According to r²SCAN, crystalline MoNbC2 on top of a-HfO2, with 7 interfacial O atoms per nm² (remark: a learned potential made the glass; this method failed its lab check) has a Φ_m,eff of 4.548 eV.

According to HSE06, an interstitial O atom at the Si0.75Ge0.25-on-Si(001) interface (1.69×10¹⁴ cm⁻²) (remark: the alloy is an ordered stand-in; a nearly equal site gives another shift) has an energy change on moving from the main interface site to an interstitial site in the bulk of silicon of 0.05 eV, an energy difference, interfacial interstitial minus principal interface site of 0.00 eV and an energy of an interstitial in bulk Si0.75Ge0.25 relative to the main interface site of -0.02 eV.

According to r²SCAN, C_Si substitutional impurity at the NiSi(100)∥Si(111) interface (0.65×10¹⁴ cm⁻²) (remark: another sort of site lies lower; the contact is strongly strained; an idealized interface; this method failed its lab check) has a ΔE_seg (bulk Si → interface) of -0.29 eV and a bulk-to-interface segregation energy ΔE_seg (NiSi bulk reference) of -2.26 eV.

According to r²SCAN, a RuGa/In2AsP(001) Schottky junction has a specific interfacial energy of 0.57 J m-2.

At the r2SCAN+rVV10 level, a Ta(110)/orthorhombic perovskite-type LaInO3(100) stack shows a separation between the metal and substrate slabs of 1.26 Å.

According to r²SCAN, NbZr on top of a-Al2O3 (remark: a learned potential made the glass; this method failed a lab check: effective work function on HfO₂) has a Φ_m,eff of 3.786 eV.

According to r2SCAN with HSE06 band edges, largely disordered Pt3Lu on amorphous Al2O3 with 2 O/nm² between them (remark: a learned potential made the glass; doubtful) has a p-SBH of 3.637 eV.

According to r2SCAN+rVV10, a stack of two CuCl(OH) monolayers (remark: this method failed a lab check: normal stiffness) has an interlayer normal stiffness of 108.4 GPa/nm.